the reaction Ru(cymene)(chd)* → Ru(cyclo[C(CH(CH2)(CH3))CHCHC(CH3)CHCH])(chd)* + H* on Ru(10-15) precovered with 11.8 H per nm², 1.69 nm² cell, chd: 1,3-cyclohexadiene, cymene: p-cymene | rev-vdW-DF2 (remark: the barrier may be far too high, as the path may not begin at the reactant's lowest pose) | C-H bond length in the transition state (breaking bond): 1.49 Å | magnitude of the imaginary frequency at the transition state in the rigid-slab approximation: 714 cm-1 | total net Bader charge of the adsorbed species in the TS geometry: -0.61 e | ZPE correction to the forward barrier: -0.10 eV
CH$_3$C(CH)(O)O* dissociation to CH$_3$C(C)(O)O* + H* at the (100) surface of iridium | rev-vdW-DF2 | C-H bond length in the transition state (breaking bond): 1.46 Å | magnitude of the imaginary frequency at the transition state in the rigid-slab approximation: 743 cm-1 | total net Bader charge of the adsorbed species in the TS geometry: -0.93 e | ZPE correction to the forward barrier: -0.14 eV
HCOOH(ads) → COOH(ads) + H(ads) on Rh(211) at a CH$_2$CHCH$_2$ precoverage of 2.8 nm⁻², in-plane cell area 1.07 nm² | rev-vdW-DF2 (remark: the layer rearranges into a higher form than its reference, and a lower one may exist) | C-H bond length in the transition state (breaking bond): 1.43 Å | magnitude of the imaginary frequency at the transition state in the rigid-slab approximation: 440 cm-1 | total net Bader charge of the adsorbed species in the TS geometry: -0.35 e | ZPE correction to the forward barrier: -0.10 eV
*CH$_3$CH(CH$_3$)OH → *CH$_3$CH(CH$_2$)OH + *H on Mo(110) predosed with iodine to 5.3 atoms nm⁻², in-plane cell area 1.12 nm² | rev-vdW-DF2 (remark: the barrier may be too high, as the path starts above the reactants' lowest state) | C-H bond length in the transition state (breaking bond): 1.53 Å | magnitude of the imaginary frequency at the transition state in the rigid-slab approximation: 976 cm-1 | total net Bader charge of the adsorbed species in the TS geometry: -0.43 e | ZPE correction to the forward barrier: -0.17 eV
elementary step CH$_3$CH$_2$CH$_3$* → CH$_3$CH$_2$CH$_2$* + H* on D0₂₃-type ZrAl$_3$(110) with Al termination | rev-vdW-DF2 | C-H bond length in the transition state (breaking bond): 1.57 Å | magnitude of the imaginary frequency at the transition state in the rigid-slab approximation: 1193 cm-1 | total net Bader charge of the adsorbed species in the TS geometry: -0.91 e | ZPE correction to the forward barrier: -0.17 eV
reaction Cu(acac)2* → Cu(CH3C(O)CHC(CH2)O)(acac)* + H* on Al-terminated θ-CuAl2(001) precovered with 16.4 H per nm², 1.83 nm² cell, acac: acetylacetonate | rev-vdW-DF2 (remark: the barrier may be too high, as the path starts above the reactants' lowest state; the surface itself rearranges; the layer rearranges into a higher form than its reference, and a lower one may exist; may include a further rebuilding of the surface) | C-H bond length in the transition state (breaking bond): 1.61 Å | magnitude of the imaginary frequency at the transition state in the rigid-slab approximation: 872 cm-1 | total net Bader charge of the adsorbed species in the TS geometry: -2.54 e | ZPE correction to the forward barrier: -0.15 eV
reaction Ru(C6H6)(chd)* → Ru(cyclo[CH2CHCHCHCHCH])(C6H6)* + H* on Al-terminated RuAl(100) precovered with 6.2 CH3 per nm², 1.61 nm² cell, chd: 1,3-cyclohexadiene | rev-vdW-DF2 | C-H bond length in the transition state (breaking bond): 1.93 Å | magnitude of the imaginary frequency at the transition state in the rigid-slab approximation: 233 cm-1 | total net Bader charge of the adsorbed species in the TS geometry: 0.04 e | ZPE correction to the forward barrier: -0.09 eV
CH$_3$C(CH$_2$)NH$_2$* dissociation to CH$_3$C(CH)NH$_2$* + H* at the (111) surface of platinum | rev-vdW-DF2 | C-H bond length in the transition state (breaking bond): 1.54 Å | magnitude of the imaginary frequency at the transition state in the rigid-slab approximation: 845 cm-1 | total net Bader charge of the adsorbed species in the TS geometry: 0.15 e | ZPE correction to the forward barrier: -0.16 eV
reaction CoCp(CO)2* → Co(cyclo[CCHCHCHCH])(CO)2* + H* on Si-terminated CoSi2(111) precovered with 5.4 CH3 per nm², in-plane cell area 1.49 nm² | rev-vdW-DF2 (remark: the surface itself rearranges) | C-H bond length in the transition state (breaking bond): 1.48 Å | magnitude of the imaginary frequency at the transition state in the rigid-slab approximation: 1096 cm-1 | total net Bader charge of the adsorbed species in the TS geometry: -1.08 e | ZPE correction to the forward barrier: -0.20 eV